1. RbK2SbBr6 (R3, rhombohedral), V_K[0] defect (site 1 of 2), 40-atom host supercell: r2SCANh (remark: doubtful: the run may have ended in a false, metastable or unconverged electronic or spin state) computed largest energy gap near the Fermi level 3.365 eV, computed HOMO-LUMO gap 0.344 eV, maximum site-projected spin moment 0.058 Bohr magnetons
2. NbW2Mo (F-43m), Re substituting for W (next to 4 Mo and 4 W), 1 in 16: hybrid DFT (HSE06) energy of substitution -0.4 eV
3. Rb4O8ICl3 (Imm2): DFT (r2SCAN) volume 21 Å^3/atom
4. Al2SbBi, thin film exposing the (110) face, thickness ≈ 9 Å, As substituted for the outermost Bi: DFT-LDA computed direct gap Eg,dir 0.924 eV
5. Al2Si2O7 (P21/c, monoclinic), (010) face, 9.3 Å thick film: PBEsol+D3(BJ) (remark: doubtful: it includes the strain energy of another functional's geometry) specific surface energy 1.3 J m⁻²
6. ZrPd2Si2 (I4/mmm, tetragonal), V_Zr[0] defect, 25-atom host supercell: DFT (r2SCAN) average outward displacement of the defect's nearest neighbors 0.002 angstrom, maximum host-atom displacement 0.051 angstrom
7. SrY2O4 (Cmcm, orthorhombic), Na_Sr defect, 10% Na doping: DFT (r2SCAN) net spin magnetic moment per cell 1 Bohr magnetons, maximum site-projected spin moment 0.055 Bohr magnetons
8. Cd5HgTe6 (C2, monoclinic), (100) face, 20.7 Å thick film: hybrid DFT (HSE06) specific surface energy 0.3 J m⁻²
9. V2CrMn (Fm-3m, cubic): DFT-LDA D(E) averaged from about 0.2 eV below to about 0.2 eV above EF 0.655 states/eV per atom, average Fermi velocity 4.387 10⁵ m/s
10. Cs2Cu6S2TeSe (Cm, monoclinic): PET-OMAD-S (machine-learned potential) polycrystalline shear wave velocity 1.422 km/s, Debye temperature ΘD from the average sound velocity 154.6 K
11. NaC2O2 (P21/c, monoclinic): hybrid DFT (HSE06) computed largest energy gap near the Fermi level 4.079 eV, computed HOMO-LUMO gap 4.079 eV
12. Y2Rh2Zn (Immm, orthorhombic), (010) face, 8.7 Å thick film: DFT (PBEsol) WF 3.6 eV